Calculated properties

compound & symmetry & method & result \\
\hline
WCo2Pt & I-4m2 & r²SCAN & mean Bader atomic volume of tungsten 13.5 Å3; mean Bader atomic volume of cobalt 10.7 Å3; mean Bader atomic volume of platinum 17.3 Å3 \\
La3NiAu3 & #44 & r²SCAN & mean Bader atomic volume of lanthanum 23.4 Å3; mean Bader atomic volume of nickel 17.9 Å3; mean Bader atomic volume of gold 29.9 Å3 \\
Ca2Pt7InP3 & #119 & r²SCAN & mean Bader atomic volume of calcium 12.2 Å3; mean Bader atomic volume of platinum 20.1 Å3; mean Bader atomic volume of indium 13.5 Å3; mean Bader atomic volume of phosphorus 14.8 Å3 \\
Ca2AgAuP2 & P-6m2 & r²SCAN & mean Bader atomic volume of calcium 13.5 Å3; mean Bader atomic volume of silver 22.0 Å3; mean Bader atomic volume of gold 25.4 Å3; mean Bader atomic volume of phosphorus 25.2 Å3 \\
LaICl2 & #11 & r²SCAN+rVV10 & mean Bader atomic volume of lanthanum 20.4 Å3; mean Bader atomic volume of iodine 44.7 Å3; mean Bader atomic volume of chlorine 26.5 Å3 \\
SrCaSn6 & P-6m2 & r²SCAN & mean Bader atomic volume of strontium 19.8 Å3; mean Bader atomic volume of calcium 15.8 Å3; mean Bader atomic volume of tin 32.1 Å3 \\
La2Pt4GaSn3 & #115 & r²SCAN & mean Bader atomic volume of lanthanum 22.6 Å3; mean Bader atomic volume of platinum 25.3 Å3; mean Bader atomic volume of gallium 15.6 Å3; mean Bader atomic volume of tin 19.3 Å3 \\
TiTa8W2 & C2/m & r²SCAN & mean Bader atomic volume of titanium 11.0 Å3; mean Bader atomic volume of tantalum 17.7 Å3; mean Bader atomic volume of tungsten 20.1 Å3 \\